Hf2S (P6_3/mmc), +2.4% (10-10) biaxial strain, out-of-plane dimension fixed / MACE-MPA-0 (machine-learned potential) / strain-induced change in total energy: 21.82 meV per atom / mean in-plane stress σ_∥ (positive = tensile): 7.205 GPa
Pb2Zn2SSe3 (R3m), using the Hg2Zn2SSe3 cell parameters / DFT-PBEsol (remark: without LO-TO splitting) / top zone-centre optical mode: 266 cm⁻¹
AlBNP (Pmc21) / DFT (r2SCAN) / lowest zone-center optical phonon frequency (negative if imaginary): 172.9 cm⁻¹ / mean phonon thermal conductivity κ_ph at a temperature of 300 K: 67.14 W m⁻¹ K⁻¹ / mean phonon thermal conductivity κ_ph at 300 K, excluding phonon-isotope scattering: 67.98 W m⁻¹ K⁻¹
YZrGe (P4/nmm) / PET-OMat-S (machine-learned potential) / C44: 45.31 GPa / Poisson's ratio from the Hill-averaged bulk and shear moduli: 0.289 / aggregate compressional wave velocity V_P: 4.552 km/s / transverse elastic wave velocity in the polycrystal: 2.480 km/s / elastic-constant Debye temperature T_D: 288.8 K
CaAg2Ge2 (I4/mmm), uniaxial strain ε = +1% along [110] / hybrid DFT (HSE06) / lowest zone-center optical phonon frequency (negative if imaginary): 62.72 cm⁻¹
ScPb2NbO6 (Amm2) / PET-OMAD-S (machine-learned potential) / Hill-averaged shear modulus G_H: 46.75 GPa / Hill-averaged Young's modulus: 122.0 GPa / Poisson's ratio from the Hill-averaged bulk and shear moduli: 0.304 / aggregate compressional wave velocity V_P: 4.601 km/s / transverse elastic wave velocity in the polycrystal: 2.440 km/s / elastic-constant Debye temperature T_D: 339.2 K
KNa3S4O10 (Pm) / DFT-PBEsol (remark: doubtful) / a-axis lattice constant: 6.198 Å / c: 8.538 Å / β angle of the conventional unit cell: 103.9 °
TiIrPtAu (Pmmm) / PET-OMat-S (machine-learned potential) / volume per atom: 16 Å3/atom
MgAu2SnTe4 (I-4) / hybrid DFT (HSE06) / theoretical lowest direct band-gap energy E_dir: 0.340 eV / reciprocal of the direction-averaged inverse hole effective mass: 0.110 m₀
CuHg2InSe4 (I-4), biaxially strained by +0.5% in the (001) plane / hybrid DFT (HSE06) / theoretical lowest direct band-gap energy E_dir: 0.272 eV / strain-induced change in total energy: 0.267 meV per atom / mean in-plane stress σ_∥ (positive = tensile): 0.324 GPa
HgP2 (Pna21), -0.75% uniaxial strain along [001] / optB88-vdW / theoretical lowest direct band-gap energy E_dir: 1.346 eV
MgNi3S4 (P-43m), shear strain of +1.5% between the [001] and [110] directions / PBEsol+DMFT / largest screened d-shell local moment in the paramagnetic phase: 0.210 μ_B / maximum instantaneous local moment of a d shell: 1.109 μ_B / mass enhancement factor: 1.506
In3B3As4Sb2 (P3m1) / PET-OMat-S (machine-learned potential) / enthalpy of formation: 0.3 eV per atom
InAl2PBi2 (P3m1) / PET-MAD-S 1.6 (machine-learned potential) (remark: without LO-TO splitting) / top zone-centre optical mode: 339 cm⁻¹
Nb2VZn (P4/mmm) / DFT (r2SCAN) / volume per atom: 16 Å3/atom
SrCu4In (F-43m) / LAK (remark: doubtful: it includes the strain energy of another functional's geometry) / enthalpy of formation: -0.1 eV per atom